Computed values

1. Ta-Ru-Ir-Ga compound TaRuIrGa in I-4m2, #119: DFT-r2SCAN interband imaginary permittivity ε″ at 0.5 eV 2.2, interband imaginary permittivity ε″ at 0.75 eV 2.2, interband imaginary permittivity ε″ at 1 eV 3.5, interband imaginary permittivity ε″ at 1.25 eV 6.6, interband imaginary permittivity ε″ at 1.5 eV 10, interband imaginary permittivity ε″ at 2 eV 20
2. hollandite-type KCr4O8: r2SCAN+U N_3d(EF) of Cr in states/(eV·Cr atom) 0.36, N_2p(EF) of O in states/(eV·O atom) 0.16
3. Hf-Co-Cu compound Hf2Co3Cu4 in Fmmm, #69: DFT-r2SCAN worst-axis resistivity scaling figure of merit ρ0 × λ 17.2 ×10⁻¹⁶ Ω m², spin polarization of the current -3 %
4. Mg-Ag-Au compound MgAg2Au3 in Cmmm, #65: DFT-r2SCAN interband imaginary permittivity ε″ at 3 eV 4.4, interband imaginary permittivity ε″ at 5 eV 4.3
5. AgCuF4 (silver copper fluoride) in I4/mcm, #140: r2SCAN+U Bader partial charge averaged over Ag sites 1.25 e, Bader partial charge averaged over Cu sites 1.44 e, Bader partial charge averaged over F sites -0.67 e
6. BaNi6Ga12 in R-3m: DFT-r2SCAN Bader partial charge averaged over Ba sites 1.23 e, Bader partial charge averaged over Ni sites -0.53 e, Bader partial charge averaged over Ga sites 0.16 e
7. AgBiVO5 in P-1: r2SCAN shifted to the HSE06 gap real part of the refractive index at 589 nm with the electric field 14° off the a axis 5.50, index of refraction at 589 nm for light polarized 47° from the c-axis 2.96, refractive index for 589 nm light polarised at an angle of 30° to the b-axis 2.79
8. Cr3NiN (chromium nickel nitride) in P2_1/m, #11: DFT-r2SCAN Drude plasma frequency 1.88 eV, RMS Fermi velocity 1.66 ×10⁵ m/s, ρλ 24.4 ×10⁻¹⁶ Ω m², lowest Drude plasma frequency 1.22 eV, maximum plasma energy ħω_p 2.18 eV, ρλ product along the best axis 18.6 ×10⁻¹⁶ Ω m²
9. NaUO2(CO3) in Pmn21: DFT-HSE06 theoretical direct gap Eg^dir 3.46 eV
10. Ba3PS in P21/m: r2SCAN+rVV10 electric field gradient Vzz at P 1.50 ×10²¹ V/m², (Vxx − Vyy)/Vzz at the P site 0.03, electric field gradient Vzz at S -0.18 ×10²¹ V/m², (Vxx − Vyy)/Vzz at the S site 0.49, S quadrupolar coupling magnitude 0.300 MHz, highest S NQR frequency 0.156 MHz
11. Ca-Ga-Sn compound Ca3Ga2Sn4 in C2/m, #12: DFT-r2SCAN modulus of rigidity (G) 18.1 GPa, Young's modulus E 47.8 GPa, Poisson's coefficient ν 0.32, ρ 5.02 g cm⁻³, hydrostatic bulk modulus 42.4 GPa, A^U 1.2
12. CsRb2IrF6 (cesium rubidium iridium fluoride) in Pmmn, #59: DFT-r2SCAN Bader partial charge averaged over Cs sites 0.93 e, Bader partial charge averaged over Rb sites 0.91 e, Bader partial charge averaged over Ir sites 1.68 e, Bader partial charge averaged over F sites -0.74 e
13. PdSnF6 (palladium tin fluoride) in R-3, #148: DFT-r2SCAN B/G 1.28, longitudinal speed of sound 3.27 km/s, transverse sound velocity 2.02 km/s, vm 2.23 km/s, θ_Debye 275 K, κ_min 0.70 W/mK
14. La2Au5Si3 (lanthanum gold silicide) in Ibam, #72: DFT-r2SCAN worst-axis resistivity scaling figure of merit ρ0 × λ 22.2 ×10⁻¹⁶ Ω m²
15. NiPdAs (nickel palladium arsenide) in P-62m, #189: DFT-r2SCAN DOS at EF 0.62 per eV per atom
16. WRhP2 (tungsten rhodium phosphide) in P6_3/mmc, #194: DFT-r2SCAN W 5d orbital occupancy per atom 5.2, centre of gravity of the occupied W 5d states with respect to the Fermi energy -3.64 eV, Rh 4d orbital occupancy per atom 8.2, centre of gravity of the occupied Rh 4d states with respect to the Fermi energy -3.44 eV, P 3p orbital occupancy per atom 3.5, centre of gravity of the occupied P 3p states with respect to the Fermi energy -5.10 eV